Calculations on a surface O atom (bonded to In, and to Mo of the adsorbate; 0.8 Å above the adsorbate-free surface's top heavy atom) beside the adsorbed product of the step O-H* + MoO2Cl2 → O-MoO2Cl* + HCl on hydroxylated bixbyite In2O3(111), with 3.4 bridging OH per nm² (coverage 0.56 per nm²) with r2SCAN on r2SCAN+rVV10 geometries (remark: the product may have lower forms; less sure, as electrons probably drifted into a level that the hole pulls down) yield a Bader charge of O (with the core hole, counting its charge) of -0.60 e.
Calculations on gaseous BOBr⁺ (doublet, cation of: bromooxoboron) with ωB97X-D3(BJ) yield a zero-point energy of 0.162 eV.
With hybrid DFT (HSE06), we obtain for an interstitial Au atom in GeSi3 [P-4m2] (an ordered alloy) (remark: a lower state may be missing; spin-orbit coupling matters here, and is left out; a less sure level; may be too deep; less sure for a partly filled d or f shell; a charge may not be stable; this method missed its lab check) a transition level above valence band (+1/0) of 0.76 eV, a transition level below conduction band (+1/0) of 0.16 eV, a transition level above valence band (0/-1) of 0.83 eV and a transition level below conduction band (0/-1) of 0.10 eV.
Calculations on wurtzite ZnO(0001), hydroxylated (5.6 bridging OH nm⁻²), after HF uptake of 1.8 nm⁻² (1.08 nm² cell) with r2SCAN+rVV10 (remark: a rebuilt layer, which a real surface needn't reach; the polar slab has an unscreened field) yield a mean Bader charge (added F bonded to 1 Zn) of -0.80 e and a mean F-Zn bond length (added F bonded to 1 Zn) of 1.964 Å.